Computed values

With r2SCAN, we obtain for Al5P2As3 (R3m) (-1% biaxial strain in the (0001) plane) an average electron effective mass of 0.32 m_0.
Calculations on SnCO4 (C2/m) with PBE (remark: doubtful: it includes the strain energy of another functional's geometry) yield a ΔH_f of -0.92 eV/atom.